First-principles data

Formula, Space group, Case, Theory, Result
Hf2Zr7, P-62m, "niobium replacing hafnium (NbHf), substituted fraction x = 1/6", optPBE-vdW, substitution energy E_sub 0.36 eV
TlCrVI6, P312, "(11-20) surface, 3.5 Å film", LDA+U+SOC, net spin moment 0.67 μB/atom